formula; theory; bulk modulus [GPa]; expt.
zinc-blende ZnS; DFT-r2SCAN; 78; bulk modulus = 77.6 GPa (zincblende)